Relaxed structures from a DFT study of atomic N adsorbed on Ir(111) precovered with 1.9 (MeCp) per nm²

They can include metastable forms and reference structures, such as a clean host or a free molecule. Learned potentials proposed many of the starting structures, and made any amorphous part.

A slab (C18H21Ir150N), relaxed in rev-vdW-DF2 with the first 100 atoms held:
190
Lattice="13.643 0 0 -6.8215 11.8152 0 0 0 27.5" pbc="T T F"
Ir 1.364 0.788 6
Ir 4.093 0.788 6
Ir 6.821 0.788 6
Ir 9.55 0.788 6
Ir 12.279 0.788 6
Ir 0 3.151 6
Ir 2.729 3.151 6
Ir 5.457 3.151 6
Ir 8.186 3.151 6
Ir 10.914 3.151 6
Ir -1.364 5.514 6
Ir 1.364 5.514 6
Ir 4.093 5.514 6
Ir 6.822 5.514 6
Ir 9.55 5.514 6
Ir -2.729 7.877 6
Ir 0 7.877 6
Ir 2.729 7.877 6
Ir 5.457 7.877 6
Ir 8.186 7.877 6
Ir -4.093 10.24 6
Ir -1.364 10.24 6
Ir 1.364 10.24 6
Ir 4.093 10.24 6
Ir 6.822 10.24 6
Ir 0 0 8.228
Ir 2.729 0 8.228
Ir 5.457 0 8.228
Ir 8.186 0 8.228
Ir 10.914 0 8.228
Ir -1.364 2.363 8.228
Ir 1.364 2.363 8.228
Ir 4.093 2.363 8.228
Ir 6.822 2.363 8.228
Ir 9.55 2.363 8.228
Ir -2.729 4.726 8.228
Ir 0 4.726 8.228
Ir 2.729 4.726 8.228
Ir 5.457 4.726 8.228
Ir 8.186 4.726 8.228
Ir -4.093 7.089 8.228
Ir -1.364 7.089 8.228
Ir 1.364 7.089 8.228
Ir 4.093 7.089 8.228
Ir 6.821 7.089 8.228
Ir -5.457 9.452 8.228
Ir -2.729 9.452 8.228
Ir 0 9.452 8.228
Ir 2.729 9.452 8.228
Ir 5.457 9.452 8.228
Ir 0 1.575 10.456
Ir 2.729 1.575 10.456
Ir 5.457 1.575 10.456
Ir 8.186 1.575 10.456
Ir 10.914 1.575 10.456
Ir -1.364 3.938 10.456
Ir 1.364 3.938 10.456
Ir 4.093 3.938 10.456
Ir 6.822 3.938 10.456
Ir 9.55 3.938 10.456
Ir -2.729 6.301 10.456
Ir 0 6.301 10.456
Ir 2.729 6.301 10.456
Ir 5.457 6.301 10.456
Ir 8.186 6.301 10.456
Ir -4.093 8.665 10.456
Ir -1.364 8.665 10.456
Ir 1.364 8.665 10.456
Ir 4.093 8.665 10.456
Ir 6.821 8.665 10.456
Ir -5.457 11.027 10.456
Ir -2.729 11.027 10.456
Ir 0 11.027 10.456
Ir 2.729 11.027 10.456
Ir 5.457 11.027 10.456
Ir 1.364 0.788 12.684
Ir 4.093 0.788 12.684
Ir 6.821 0.788 12.684
Ir 9.55 0.788 12.684
Ir 12.279 0.788 12.684
Ir 0 3.151 12.684
Ir 2.729 3.151 12.684
Ir 5.457 3.151 12.684
Ir 8.186 3.151 12.684
Ir 10.914 3.151 12.684
Ir -1.364 5.514 12.684
Ir 1.364 5.514 12.684
Ir 4.093 5.514 12.684
Ir 6.822 5.514 12.684
Ir 9.55 5.514 12.684
Ir -2.729 7.877 12.684
Ir 0 7.877 12.684
Ir 2.729 7.877 12.684
Ir 5.457 7.877 12.684
Ir 8.186 7.877 12.684
Ir -4.093 10.24 12.684
Ir -1.364 10.24 12.684
Ir 1.364 10.24 12.684
Ir 4.093 10.24 12.684
Ir 6.822 10.24 12.684
Ir 5.442 0 14.916
Ir -1.361 2.364 14.906
Ir 1.359 2.368 14.899
Ir 4.1 2.365 14.894
Ir 6.828 2.377 14.915
Ir 9.551 2.356 14.892
Ir -2.721 4.727 14.898
Ir 0 4.726 14.851
Ir 2.726 4.727 14.909
Ir 5.46 4.728 14.911
Ir 8.165 4.715 14.911
Ir -1.362 7.088 14.907
Ir 1.363 7.083 14.898
Ir 4.114 7.093 14.909
Ir 6.808 7.08 14.905
Ir 9.537 7.106 14.908
Ir -5.441 9.442 14.906
Ir -2.733 9.455 14.91
Ir -0.003 9.453 14.892
Ir 2.728 9.477 14.911
Ir 5.459 9.47 14.906
Ir -4.071 11.804 14.913
Ir 1.374 11.802 14.917
Ir 4.094 11.811 14.91
Ir 6.812 11.797 14.906
Ir 0.036 1.546 17.045
Ir -2.771 6.283 17.042
Ir 2.735 6.347 17.045
Ir 8.193 6.314 17.049
Ir 4.098 8.653 17.046
Ir -5.474 11.032 17.045
Ir 2.719 1.594 17.065
Ir 5.464 1.561 17.059
Ir 8.171 1.581 17.054
Ir 10.915 1.601 17.133
Ir 4.067 3.926 17.13
Ir 9.569 3.934 17.062
Ir -1.341 8.65 17.132
Ir 1.349 8.652 17.067
Ir 6.82 8.666 17.059
Ir 0.011 11.036 17.055
Ir -1.416 3.921 17.156
Ir 1.408 3.906 17.157
Ir 0.002 6.356 17.156
Ir 6.845 3.917 17.302
Ir 5.455 6.324 17.285
Ir -4.112 8.657 17.289
Ir 2.696 11.018 17.301
Ir 5.472 11.017 17.291
Ir -2.724 11.058 17.299
N 0.002 4.726 18.245
C 10.933 1.061 19.186
C 4.527 4.216 19.184
C -1.823 8.906 19.184
C 12.104 0.133 19.276
C 9.737 0.171 19.278
C 5.894 3.625 19.278
C 4.746 5.694 19.271
C 6.159 5.966 19.325
C -3.213 8.357 19.272
C -4.155 9.444 19.327
C -1.994 10.386 19.276
C 4.814 10.589 19.33
C 6.894 4.659 19.369
C 3.314 10.604 19.37
C -3.39 10.735 19.368
H 8.787 0.536 19.678
H 13.061 0.466 19.681
H 6.052 2.62 19.678
H 3.982 6.357 19.678
H -3.404 7.363 19.679
H -1.203 11.026 19.675
H 10.951 1.963 19.809
H 3.736 3.783 19.808
H 6.591 6.859 19.781
H -1.052 8.438 19.808
H -5.144 9.373 19.785
H 5.371 9.768 19.787
H 1.913 0.389 19.855
H 8.925 5.243 19.854
H 2.803 8.553 19.855
H 3.583 0.952 20.08
H 8.58 3.516 20.082
H 1.48 9.716 20.082
C 2.919 0.08 20.177
C 8.156 4.526 20.178
C 2.567 9.578 20.178
H 7.93 4.713 21.244
H 2.841 9.68 21.245
H -3.951 11.607 21.243

A slab (C18H21Ir150N), relaxed in rev-vdW-DF2 with the first 100 atoms held:
190
Lattice="13.643 0 0 -6.8215 11.8152 0 0 0 27.5" pbc="T T F"
Ir 1.364 0.788 6
Ir 4.093 0.788 6
Ir 6.821 0.788 6
Ir 9.55 0.788 6
Ir 12.279 0.788 6
Ir 0 3.151 6
Ir 2.729 3.151 6
Ir 5.457 3.151 6
Ir 8.186 3.151 6
Ir 10.914 3.151 6
Ir -1.364 5.514 6
Ir 1.364 5.514 6
Ir 4.093 5.514 6
Ir 6.822 5.514 6
Ir 9.55 5.514 6
Ir -2.729 7.877 6
Ir 0 7.877 6
Ir 2.729 7.877 6
Ir 5.457 7.877 6
Ir 8.186 7.877 6
Ir -4.093 10.24 6
Ir -1.364 10.24 6
Ir 1.364 10.24 6
Ir 4.093 10.24 6
Ir 6.822 10.24 6
Ir 0 0 8.228
Ir 2.729 0 8.228
Ir 5.457 0 8.228
Ir 8.186 0 8.228
Ir 10.914 0 8.228
Ir -1.364 2.363 8.228
Ir 1.364 2.363 8.228
Ir 4.093 2.363 8.228
Ir 6.822 2.363 8.228
Ir 9.55 2.363 8.228
Ir -2.729 4.726 8.228
Ir 0 4.726 8.228
Ir 2.729 4.726 8.228
Ir 5.457 4.726 8.228
Ir 8.186 4.726 8.228
Ir -4.093 7.089 8.228
Ir -1.364 7.089 8.228
Ir 1.364 7.089 8.228
Ir 4.093 7.089 8.228
Ir 6.821 7.089 8.228
Ir -5.457 9.452 8.228
Ir -2.729 9.452 8.228
Ir 0 9.452 8.228
Ir 2.729 9.452 8.228
Ir 5.457 9.452 8.228
Ir 0 1.575 10.456
Ir 2.729 1.575 10.456
Ir 5.457 1.575 10.456
Ir 8.186 1.575 10.456
Ir 10.914 1.575 10.456
Ir -1.364 3.938 10.456
Ir 1.364 3.938 10.456
Ir 4.093 3.938 10.456
Ir 6.822 3.938 10.456
Ir 9.55 3.938 10.456
Ir -2.729 6.301 10.456
Ir 0 6.301 10.456
Ir 2.729 6.301 10.456
Ir 5.457 6.301 10.456
Ir 8.186 6.301 10.456
Ir -4.093 8.665 10.456
Ir -1.364 8.665 10.456
Ir 1.364 8.665 10.456
Ir 4.093 8.665 10.456
Ir 6.821 8.665 10.456
Ir -5.457 11.027 10.456
Ir -2.729 11.027 10.456
Ir 0 11.027 10.456
Ir 2.729 11.027 10.456
Ir 5.457 11.027 10.456
Ir 1.364 0.788 12.684
Ir 4.093 0.788 12.684
Ir 6.821 0.788 12.684
Ir 9.55 0.788 12.684
Ir 12.279 0.788 12.684
Ir 0 3.151 12.684
Ir 2.729 3.151 12.684
Ir 5.457 3.151 12.684
Ir 8.186 3.151 12.684
Ir 10.914 3.151 12.684
Ir -1.364 5.514 12.684
Ir 1.364 5.514 12.684
Ir 4.093 5.514 12.684
Ir 6.822 5.514 12.684
Ir 9.55 5.514 12.684
Ir -2.729 7.877 12.684
Ir 0 7.877 12.684
Ir 2.729 7.877 12.684
Ir 5.457 7.877 12.684
Ir 8.186 7.877 12.684
Ir -4.093 10.24 12.684
Ir -1.364 10.24 12.684
Ir 1.364 10.24 12.684
Ir 4.093 10.24 12.684
Ir 6.822 10.24 12.684
Ir 2.723 0.006 14.926
Ir 5.449 0.001 14.909
Ir 8.192 0.005 14.885
Ir 13.627 0 14.901
Ir -1.367 2.372 14.898
Ir 1.378 2.357 14.905
Ir 4.088 2.364 14.911
Ir 6.813 2.367 14.896
Ir 9.547 2.384 14.912
Ir -0.007 4.722 14.905
Ir 2.744 4.716 14.906
Ir 5.443 4.723 14.912
Ir 8.193 4.719 14.909
Ir 10.908 4.724 14.909
Ir -4.078 7.089 14.911
Ir -1.388 7.092 14.918
Ir 1.366 7.088 14.889
Ir 4.092 7.101 14.904
Ir 6.821 7.096 14.901
Ir 2.747 9.444 14.903
Ir -5.459 9.455 14.912
Ir -2.733 9.452 14.853
Ir -0.011 9.457 14.902
Ir 5.453 9.456 14.911
Ir 4.111 11.81 14.908
Ir 6.826 3.944 17.048
Ir 1.344 3.951 17.044
Ir 8.159 6.309 17.049
Ir 2.697 11.044 17.038
Ir -0.015 1.583 17.061
Ir 8.174 1.561 17.068
Ir 10.911 1.562 17.051
Ir 0.032 6.32 17.055
Ir 2.712 6.308 17.065
Ir 5.453 6.287 17.053
Ir -4.15 8.642 17.13
Ir 1.346 8.66 17.071
Ir -2.727 11.039 17.117
Ir 0.052 11.049 17.066
Ir -5.486 11.055 17.053
Ir 5.48 1.557 17.157
Ir -1.34 3.912 17.155
Ir -1.296 8.643 17.151
Ir 6.84 8.647 17.164
Ir 2.716 1.555 17.278
Ir 9.519 3.908 17.283
Ir 4.099 3.967 17.276
Ir -2.72 6.273 17.255
Ir 4.068 8.645 17.263
Ir 5.451 11.055 17.279
N -2.733 9.423 18.233
C 4.993 1.847 19.219
C -1.843 4.171 19.213
C 6.328 8.942 19.22
C 3.594 1.295 19.277
C 2.636 2.364 19.317
C 4.79 3.337 19.26
C 10.395 3.631 19.264
C 3.386 3.652 19.31
C 9.449 4.714 19.319
C -2.03 5.661 19.254
C -3.425 5.99 19.308
C 4.934 8.377 19.258
C 3.964 9.437 19.302
C 6.113 10.431 19.266
C 4.705 10.73 19.307
H -1.243 6.31 19.644
H 3.41 0.303 19.695
H 10.199 2.64 19.682
H 5.568 3.988 19.667
H -3.82 6.91 19.739
H 4.755 7.381 19.668
H 2.968 9.346 19.737
H 6.881 11.084 19.688
H 1.645 2.28 19.761
H 2.972 4.558 19.756
H 8.458 4.643 19.769
H 4.277 11.629 19.753
H 6.087 0.179 20.068
H 6.988 1.709 20.056
H -0.752 2.503 20.061
H 0.127 4.056 20.095
H 7.407 7.285 20.096
H 8.304 8.825 20.105
C 5.99 1.266 20.203
C -0.863 3.589 20.212
C 7.308 8.373 20.227
H 5.666 1.464 21.243
H -1.213 3.766 21.246
H 6.957 8.57 21.259

A slab (C18H21Ir150N), relaxed in rev-vdW-DF2 with the first 100 atoms held:
190
Lattice="13.643 0 0 -6.8215 11.8152 0 0 0 27.5" pbc="T T F"
Ir 1.364 0.788 6
Ir 4.093 0.788 6
Ir 6.821 0.788 6
Ir 9.55 0.788 6
Ir 12.279 0.788 6
Ir 0 3.151 6
Ir 2.729 3.151 6
Ir 5.457 3.151 6
Ir 8.186 3.151 6
Ir 10.914 3.151 6
Ir -1.364 5.514 6
Ir 1.364 5.514 6
Ir 4.093 5.514 6
Ir 6.822 5.514 6
Ir 9.55 5.514 6
Ir -2.729 7.877 6
Ir 0 7.877 6
Ir 2.729 7.877 6
Ir 5.457 7.877 6
Ir 8.186 7.877 6
Ir -4.093 10.24 6
Ir -1.364 10.24 6
Ir 1.364 10.24 6
Ir 4.093 10.24 6
Ir 6.822 10.24 6
Ir 0 0 8.228
Ir 2.729 0 8.228
Ir 5.457 0 8.228
Ir 8.186 0 8.228
Ir 10.914 0 8.228
Ir -1.364 2.363 8.228
Ir 1.364 2.363 8.228
Ir 4.093 2.363 8.228
Ir 6.822 2.363 8.228
Ir 9.55 2.363 8.228
Ir -2.729 4.726 8.228
Ir 0 4.726 8.228
Ir 2.729 4.726 8.228
Ir 5.457 4.726 8.228
Ir 8.186 4.726 8.228
Ir -4.093 7.089 8.228
Ir -1.364 7.089 8.228
Ir 1.364 7.089 8.228
Ir 4.093 7.089 8.228
Ir 6.821 7.089 8.228
Ir -5.457 9.452 8.228
Ir -2.729 9.452 8.228
Ir 0 9.452 8.228
Ir 2.729 9.452 8.228
Ir 5.457 9.452 8.228
Ir 0 1.575 10.456
Ir 2.729 1.575 10.456
Ir 5.457 1.575 10.456
Ir 8.186 1.575 10.456
Ir 10.914 1.575 10.456
Ir -1.364 3.938 10.456
Ir 1.364 3.938 10.456
Ir 4.093 3.938 10.456
Ir 6.822 3.938 10.456
Ir 9.55 3.938 10.456
Ir -2.729 6.301 10.456
Ir 0 6.301 10.456
Ir 2.729 6.301 10.456
Ir 5.457 6.301 10.456
Ir 8.186 6.301 10.456
Ir -4.093 8.665 10.456
Ir -1.364 8.665 10.456
Ir 1.364 8.665 10.456
Ir 4.093 8.665 10.456
Ir 6.821 8.665 10.456
Ir -5.457 11.027 10.456
Ir -2.729 11.027 10.456
Ir 0 11.027 10.456
Ir 2.729 11.027 10.456
Ir 5.457 11.027 10.456
Ir 1.364 0.788 12.684
Ir 4.093 0.788 12.684
Ir 6.821 0.788 12.684
Ir 9.55 0.788 12.684
Ir 12.279 0.788 12.684
Ir 0 3.151 12.684
Ir 2.729 3.151 12.684
Ir 5.457 3.151 12.684
Ir 8.186 3.151 12.684
Ir 10.914 3.151 12.684
Ir -1.364 5.514 12.684
Ir 1.364 5.514 12.684
Ir 4.093 5.514 12.684
Ir 6.822 5.514 12.684
Ir 9.55 5.514 12.684
Ir -2.729 7.877 12.684
Ir 0 7.877 12.684
Ir 2.729 7.877 12.684
Ir 5.457 7.877 12.684
Ir 8.186 7.877 12.684
Ir -4.093 10.24 12.684
Ir -1.364 10.24 12.684
Ir 1.364 10.24 12.684
Ir 4.093 10.24 12.684
Ir 6.822 10.24 12.684
Ir 8.208 0.003 14.91
Ir 13.63 0.016 14.907
Ir -1.347 2.353 14.907
Ir 1.359 2.365 14.91
Ir 4.091 2.363 14.892
Ir 6.822 2.386 14.911
Ir 9.552 2.384 14.911
Ir 0.021 4.714 14.914
Ir 2.713 4.726 14.915
Ir 5.464 4.714 14.913
Ir 8.187 4.722 14.91
Ir 10.903 4.707 14.907
Ir -4.089 7.09 14.906
Ir -1.37 7.093 14.9
Ir 1.369 7.091 14.893
Ir 4.098 7.103 14.913
Ir 6.823 7.083 14.891
Ir 5.435 9.441 14.911
Ir -5.45 9.454 14.897
Ir -2.729 9.452 14.851
Ir -0.003 9.454 14.911
Ir 2.731 9.454 14.91
Ir -4.091 11.814 14.906
Ir -1.365 11.809 14.899
Ir 4.079 11.807 14.905
Ir 8.187 1.565 17.048
Ir -1.386 3.941 17.048
Ir -2.696 6.269 17.049
Ir 5.439 6.309 17.049
Ir -5.499 11.008 17.042
Ir 5.463 11.04 17.049
Ir 0.007 11.073 17.047
Ir 2.755 1.563 17.126
Ir 5.445 1.563 17.073
Ir 10.915 1.578 17.059
Ir 4.101 3.947 17.052
Ir -0.011 6.319 17.066
Ir 2.734 6.286 17.058
Ir 8.186 6.33 17.127
Ir 1.336 8.653 17.13
Ir 6.84 8.661 17.061
Ir -4.145 8.647 17.155
Ir -1.322 8.631 17.158
Ir -2.725 11.083 17.155
Ir -0.016 1.566 17.29
Ir 6.792 3.933 17.271
Ir 9.566 3.926 17.327
Ir 1.365 3.969 17.299
Ir 4.116 8.641 17.296
Ir 2.728 11.05 17.288
N -2.728 9.453 18.244
C 2.293 1.821 19.18
C 8.158 5.807 19.183
C 1.797 8.94 19.183
C 0.91 1.26 19.27
C -0.04 2.338 19.328
C 2.111 3.299 19.274
C 7.388 3.542 19.323
C 6.963 4.912 19.257
C 9.33 4.887 19.296
C 3.158 8.335 19.273
C 2.031 10.417 19.273
C 3.447 10.672 19.324
C 8.885 3.518 19.383
C 0.712 3.635 19.369
C 4.168 9.358 19.365
H 6.001 5.268 19.633
H 0.727 0.262 19.673
H 2.899 3.942 19.671
H 10.276 5.231 19.72
H 3.306 7.326 19.666
H 1.272 11.084 19.685
H 3.072 1.359 19.797
H -1.018 2.253 19.803
H 6.802 2.739 19.777
H 8.162 6.713 19.8
H 1.003 8.514 19.808
H 3.895 11.556 19.782
H 9.234 1.458 19.923
H -0.821 5.089 19.859
H 6.205 9.92 19.851
H 10.653 2.518 20.114
H 0.843 5.667 20.087
H 5.839 8.197 20.085
C 9.561 2.465 20.216
C 0.188 4.789 20.181
C 5.427 9.212 20.176
H 0.142 4.497 21.247
H 5.202 9.406 21.241
H 9.302 2.617 21.28

A slab (C18H21Ir150N), relaxed in rev-vdW-DF2 with the first 100 atoms held:
190
Lattice="13.643 0 0 -6.8215 11.8152 0 0 0 27.5" pbc="T T F"
Ir 1.364 0.788 6
Ir 4.093 0.788 6
Ir 6.821 0.788 6
Ir 9.55 0.788 6
Ir 12.279 0.788 6
Ir 0 3.151 6
Ir 2.729 3.151 6
Ir 5.457 3.151 6
Ir 8.186 3.151 6
Ir 10.914 3.151 6
Ir -1.364 5.514 6
Ir 1.364 5.514 6
Ir 4.093 5.514 6
Ir 6.822 5.514 6
Ir 9.55 5.514 6
Ir -2.729 7.877 6
Ir 0 7.877 6
Ir 2.729 7.877 6
Ir 5.457 7.877 6
Ir 8.186 7.877 6
Ir -4.093 10.24 6
Ir -1.364 10.24 6
Ir 1.364 10.24 6
Ir 4.093 10.24 6
Ir 6.822 10.24 6
Ir 0 0 8.228
Ir 2.729 0 8.228
Ir 5.457 0 8.228
Ir 8.186 0 8.228
Ir 10.914 0 8.228
Ir -1.364 2.363 8.228
Ir 1.364 2.363 8.228
Ir 4.093 2.363 8.228
Ir 6.822 2.363 8.228
Ir 9.55 2.363 8.228
Ir -2.729 4.726 8.228
Ir 0 4.726 8.228
Ir 2.729 4.726 8.228
Ir 5.457 4.726 8.228
Ir 8.186 4.726 8.228
Ir -4.093 7.089 8.228
Ir -1.364 7.089 8.228
Ir 1.364 7.089 8.228
Ir 4.093 7.089 8.228
Ir 6.821 7.089 8.228
Ir -5.457 9.452 8.228
Ir -2.729 9.452 8.228
Ir 0 9.452 8.228
Ir 2.729 9.452 8.228
Ir 5.457 9.452 8.228
Ir 0 1.575 10.456
Ir 2.729 1.575 10.456
Ir 5.457 1.575 10.456
Ir 8.186 1.575 10.456
Ir 10.914 1.575 10.456
Ir -1.364 3.938 10.456
Ir 1.364 3.938 10.456
Ir 4.093 3.938 10.456
Ir 6.822 3.938 10.456
Ir 9.55 3.938 10.456
Ir -2.729 6.301 10.456
Ir 0 6.301 10.456
Ir 2.729 6.301 10.456
Ir 5.457 6.301 10.456
Ir 8.186 6.301 10.456
Ir -4.093 8.665 10.456
Ir -1.364 8.665 10.456
Ir 1.364 8.665 10.456
Ir 4.093 8.665 10.456
Ir 6.821 8.665 10.456
Ir -5.457 11.027 10.456
Ir -2.729 11.027 10.456
Ir 0 11.027 10.456
Ir 2.729 11.027 10.456
Ir 5.457 11.027 10.456
Ir 1.364 0.788 12.684
Ir 4.093 0.788 12.684
Ir 6.821 0.788 12.684
Ir 9.55 0.788 12.684
Ir 12.279 0.788 12.684
Ir 0 3.151 12.684
Ir 2.729 3.151 12.684
Ir 5.457 3.151 12.684
Ir 8.186 3.151 12.684
Ir 10.914 3.151 12.684
Ir -1.364 5.514 12.684
Ir 1.364 5.514 12.684
Ir 4.093 5.514 12.684
Ir 6.822 5.514 12.684
Ir 9.55 5.514 12.684
Ir -2.729 7.877 12.684
Ir 0 7.877 12.684
Ir 2.729 7.877 12.684
Ir 5.457 7.877 12.684
Ir 8.186 7.877 12.684
Ir -4.093 10.24 12.684
Ir -1.364 10.24 12.684
Ir 1.364 10.24 12.684
Ir 4.093 10.24 12.684
Ir 6.822 10.24 12.684
Ir -1.35 2.361 14.912
Ir 1.342 2.365 14.92
Ir 4.094 2.361 14.889
Ir 6.821 2.377 14.906
Ir 9.55 2.369 14.901
Ir -2.731 4.729 14.911
Ir -0.005 4.726 14.853
Ir 2.717 4.731 14.904
Ir 5.475 4.718 14.902
Ir 8.182 4.729 14.911
Ir -1.365 7.093 14.918
Ir 1.358 7.097 14.918
Ir 4.098 7.094 14.884
Ir 6.84 7.084 14.906
Ir 9.535 7.09 14.899
Ir -2.716 9.441 14.912
Ir -0.001 9.448 14.912
Ir 2.718 9.446 14.905
Ir -5.46 9.461 14.898
Ir 5.456 9.474 14.913
Ir -4.1 11.811 14.903
Ir -1.356 11.807 14.9
Ir 1.359 11.809 14.9
Ir 4.1 11.808 14.908
Ir 6.817 11.812 14.91
Ir 10.885 1.58 17.05
Ir -2.76 6.33 17.048
Ir 5.429 6.313 17.038
Ir 2.732 11.032 17.048
Ir 8.182 1.55 17.051
Ir 2.764 1.592 17.058
Ir 5.444 1.568 17.07
Ir -1.421 3.915 17.131
Ir 4.076 3.933 17.07
Ir -0.006 6.303 17.101
Ir 2.79 6.317 17.066
Ir 4.092 8.644 17.069
Ir 6.819 8.65 17.051
Ir -4.104 8.672 17.065
Ir -2.744 11.04 17.052
Ir 1.435 3.916 17.152
Ir 9.568 3.919 17.163
Ir -5.433 11.002 17.154
Ir 0 11.06 17.162
Ir 0.01 1.546 17.256
Ir 6.798 3.915 17.26
Ir 8.181 6.328 17.276
Ir -1.384 8.66 17.276
Ir 1.39 8.655 17.28
Ir 5.434 10.996 17.284
N -0.004 4.694 18.233
C 9.052 4.216 19.218
C 0.001 10.491 19.22
C -5.927 11.261 19.214
C 0.705 0.935 19.255
C -0.691 1.263 19.31
C 7.657 3.655 19.256
C 6.691 4.719 19.299
C 8.842 5.705 19.264
C 7.435 6.009 19.303
C -0.733 8.194 19.321
C 0.757 8.199 19.323
C -1.179 9.559 19.269
C 1.188 9.569 19.271
C 6.312 10.719 19.266
C 5.364 11.801 19.321
H 1.492 1.586 19.643
H -1.086 2.182 19.742
H 7.471 2.663 19.67
H 5.694 4.629 19.733
H 9.61 6.358 19.687
H 7.012 6.91 19.749
H 6.116 9.728 19.683
H -2.132 9.895 19.68
H 2.141 9.915 19.676
H -1.3 7.372 19.762
H 1.333 7.384 19.763
H 4.372 11.731 19.77
H -4.801 9.601 20.041
H 7.736 0.424 20.104
H 5.955 0.481 20.054
H 10.128 2.555 20.094
H 11.026 4.093 20.107
H -3.961 11.172 20.104
C 10.029 3.643 20.227
C -4.94 10.681 20.208
C 0 11.635 20.215
H -5.298 10.835 21.244
H 9.676 3.838 21.258
H -0.039 11.248 21.251
